Computed values

low quartz (SiO$_2$), vacancy–tin defect pair (V$_\text{O}$–Sn$_\text{Si}$), N↑ − N↓ equivalent to 0 μB at q = 0 and 1 μB at q = -1
functional: DD-r²SCAN
remark: such barriers missed their lab check, and real ones can be far lower
Marcus electron-capture barrier, q = 0: 0.03 eV

beta-Si$_3$N$_4$, carbon in an interstitial position (C$_\text{i}$), spin-polarized, total moment 1 μB at charge state +3 and 0 μB at charge state +2, not the lowest-energy structure but a metastable one at charge state +2
functional: DFT (r2SCAN)
remark: from an extrapolated curve; such barriers missed their lab check, and real ones can be far lower
Marcus electron-capture barrier, q = +3: 1.91 eV
nonradiative hole capture barrier in the Marcus approximation, charge state +2 before capture: 0.38 eV

beta-Ga$_2$O$_3$ (C2/m, No. 12), nitrogen in an interstitial position (N$_\text{i}$), N↑ − N↓ equivalent to 1 μB at q = +4 and 0 μB at q = +3
functional: hybrid DFT (HSE06)
remark: the same atoms are lower as another defect; from an extrapolated curve; such barriers missed their lab check, and real ones can be far lower
Marcus electron-capture barrier, q = +4: 0.47 eV

α-Al2O3 (R-3c), Br on O's site, net spin 2 μB at charge +3 and 1 μB at charge +2
functional: DD-r²SCAN
remark: one charge is never the lowest (negative U); the spin is unsure; such barriers missed their lab check, and real ones can be far lower
nonradiative hole capture barrier in the Marcus approximation, charge state +2 before capture: 0.00 eV

4H-SiC (P6$_3$mc, No. 186), vacancy–boron defect pair (V$_\text{C}$–B$_\text{Si}$), on the hexagonal site of C and the quasi-cubic site of Si, magnetic moment 0 μB at charge +1 and 1 μB at charge 0, metastable configuration at charge +1
functional: DD-r²SCAN
remark: such barriers missed their lab check, and real ones can be far lower
Marcus electron-capture barrier, q = +1: 0.33 eV
hole capture barrier E$_b$ (classical, CCD, initial charge state q = 0): 1.94 eV
nonradiative hole capture barrier in the Marcus approximation, charge state 0 before capture: 1.48 eV

wurtzite GaN (P63mc), interstitial Ni, net spin 2 μB at charge +2 and 1 μB at charge +1
functional: HISS
remark: the carrier changes its orbital on the way; such barriers missed their lab check, and real ones can be far lower
Marcus electron-capture barrier, q = +2: 0.63 eV
hole capture barrier E$_b$ (classical, CCD, initial charge state q = +1): 0.08 eV
nonradiative hole capture barrier in the Marcus approximation, charge state +1 before capture: 0.07 eV

m-HfO$_2$, substitutional carbon impurity at the oxygen site (C$_\text{O}$), O site type: 3 × Hf at mean 2.08 Å, spin polarization 1 μB at q = +1 and 0 μB at q = 0, metastable minimum used for q = 0
functional: DD-r²SCAN
remark: it has rearranged away from the named sites; one charge is never the lowest (negative U); the carrier changes its orbital on the way; the host also self-traps holes; such barriers missed their lab check, and real ones can be far lower
nonradiative hole capture barrier in the Marcus approximation, charge state 0 before capture: 1.07 eV

diamond cubic Si, sulfur-vacancy complex (V$_\text{Si}$–S$_\text{Si}$), N↑ − N↓ equivalent to 0 μB at q = 0 and 1 μB at q = -1
functional: DD-r²SCAN
remark: the spin is unsure; a lower electronic state was found; other motions may carry the capture; the carrier changes its orbital on the way; such barriers missed their lab check, and real ones can be far lower
nonradiative hole capture barrier in the Marcus approximation, charge state -1 before capture: 0.80 eV